CsPbErCl6 [P312] was studied in r2SCAN+rVV10, where its distance to the next valence band equals 0.74 eV.

C8H14N2O5 [Cc] was studied in r2SCAN+rVV10, where its distance to the next valence band equals 0.15 eV.